{"formula": "CO2 adsorbed on bare Al(111)", "case": "coverage 0.91 per nm², reacted: split into O (on Al) and CO (on Al), 1 C-O bond opened", "xc": "r2SCAN+rVV10", "remark": "this method missed its lab check; other products may be lower", "adsorption energy of the reacted state relative to the gas-phase molecule (negative if exothermic) [eV]": -1.89}
{"formula": "EtSH adsorbed on bare anatase TiO2(001)", "case": "coverage 0.78 per nm², reacted: split into C2H5S (on Ti) and H (on O), 1 S-H bond opened", "xc": "RPBE-D3//r2SCAN+rVV10", "remark": "not checked against measurements; the real surface's reconstruction is left out; the surface is metastable, as it has a lower form; other products may be lower", "adsorption energy of the reacted state relative to the gas-phase molecule (negative if exothermic) [eV]": -1.58}
{"formula": "ZnEt2 adsorbed on bare tetragonal SrTiO3(001), TiO2-ended", "case": "coverage 0.83 per nm², reacted: split into ZnC2H5 (on O) and C2H5 (on Ti), 1 Zn-C bond opened", "xc": "HSE06-D3//r2SCAN+rVV10", "remark": "not checked against measurements; the real surface's reconstruction is left out; other products may be lower", "adsorption energy of the reacted state relative to the gas-phase molecule (negative if exothermic) [eV]": -1.95}
{"formula": "hexafluoroacetylacetone (enol) adsorbed on hydroxylated monoclinic HfO2(001), with 7.6 bridging OH per nm²", "case": "coverage 0.95 per nm², reacted: split into C5HO2F6 (on Hf) and H (on O), 1 O-H bond opened", "xc": "r2SCAN+rVV10", "remark": "not checked against measurements; other products may be lower", "adsorption energy of the reacted state relative to the gas-phase molecule (negative if exothermic) [eV]": -1.64}
{"formula": "O2 adsorbed on zinc-blende ZnS(110), with one H2S for each top Zn, a third of them split into SH and H", "case": "coverage 0.82 per nm², reacted: split into OH2 (with H2 from the surface, on Zn) and O (on S), 1 O-O bond opened", "xc": "HSE06-D3//r2SCAN+rVV10", "remark": "not checked against measurements; other products may be lower", "adsorption energy of the reacted state relative to the gas-phase molecule (negative if exothermic) [eV]": -2.74}
{"formula": "CF2 adsorbed on bare WC(0001), ending in W", "case": "coverage 1.14 per nm², reacted: split into CF (on W) and F (on W), 1 C-F bond opened", "xc": "r2SCAN+rVV10", "remark": "this method missed its lab check; other products may be lower", "adsorption energy of the reacted state relative to the gas-phase molecule (negative if exothermic) [eV]": -5.38}
{"formula": "O3 on NH2-functionalized α-cristobalite SiO2(101) (4.9 NH2 per nm²)", "case": "coverage 0.61 per nm², reacted: split into NOH2 (with NH2 from the surface, unbound) and O2 (on Si), 1 O-O bond opened", "xc": "ωB97M-V//r2SCAN+rVV10", "remark": "not checked against measurements; the surface is metastable, as it has a lower form; other products may be lower", "adsorption energy of the reacted state relative to the gas-phase molecule (negative if exothermic) [eV]": -1.17}
{"formula": "Ni(100) with adsorbed MoO2Cl2 and no other surface species or termination layer", "case": "coverage 1.04 per nm², reacted: split into MoO2Cl (on Ni) and Cl (on Ni), 1 Mo-Cl bond opened", "xc": "r2SCAN+rVV10", "remark": "this method missed its lab check; other products may be lower", "adsorption energy of the reacted state relative to the gas-phase molecule (negative if exothermic) [eV]": -4.19}